Q: What does DFT-LDA give for Zr3Co4Zn [R-3m] (remark: doubtful: it includes the strain energy of another functional's geometry)?
A: The E_f is -0.3 eV atom⁻¹.

Q: What does r2SCAN meta-GGA give for Ga4AlP2N2Sb [No. 44]?
A: The D_calc is 4.955 g/cm3, the average nearest-neighbour interatomic distance is 2.114 Å, the lattice constant a is 3.628 Å, the cell length b is 18.19 Å, the lattice parameter c is 5.257 Å and the average distance between P and its 4 nearest neighbours is 2.351 Å.

Task: estimate the DFT (PBEsol) result for BaPbBO3Br [No. 143] (-1.2% biaxial strain in the (0001) plane).
Answer: ΔE vs. the undeformed cell 1.652 meV atom⁻¹ and mean in-plane normal stress in the tension-positive convention -0.989 GPa

Task: estimate the vdW-DF-C09 result for Pb5SSe2Te2 [No. 107].
Answer: V/N 31 Å³ per atom

Task: estimate the r2SCAN meta-GGA result for CdHg3STe3 [No. 160].
Answer: calculated bandgap energy 0.0 eV

Task: estimate the r2SCAN+D3(BJ) result for ScAs3Se4Te2 [No. 8].
Answer: average distance from the As site to its first coordination shell 2.771 Å

Task: estimate the DFT (PBEsol) result for KRbIn2As2O [Cm] (+2.25% shear strain between [010] and [100]).
Answer: ΔE vs. the undeformed cell 0.776 meV atom⁻¹ and shear stress component 0.421 GPa

Measurements on P (white, I-43m) find a shear modulus of 1.77 GPa and a Young's modulus of 4.61 GPa.
Q: What does PET-OMAD-S (machine-learned potential) give for rhombohedral P?
A: The polycrystalline shear modulus in the Voigt-Reuss-Hill approximation is 76.03 GPa, the Hill-averaged Young's modulus is 168.0 GPa, the elastic stiffness constant C11 is 206.5 GPa, the elastic stiffness constant C12 is 38.19 GPa, the elastic stiffness constant C13 is 23.84 GPa and the elastic stiffness constant C33 is 97.32 GPa.